Computed values

CH$_3$* on cod-precovered Ru(0001) (1.3 cod/nm²), 1.59 nm² cell, cod: 1,5-cyclooctadiene by optB88-vdW//rev-vdW-DF2 (remark: the same calculation in rev-vdW-DF2 missed its lab check on clean surfaces; the clean surface's cell may differ in width) => change in adsorption energy from the clean surface (positive if weaker) 0.31 eV
amorphous oxide with a metal composition of In:Ga:Zn = 5:1:6, O atom (bonded to 2 In and 2 Zn at 2.00 to 2.50 Å), defect-free, quenched sample 6 by LAK on r2SCAN geometries (remark: such values missed their lab check; a learned potential made the glass) => quadrupole coupling C_Q of ¹⁷O 2.20 MHz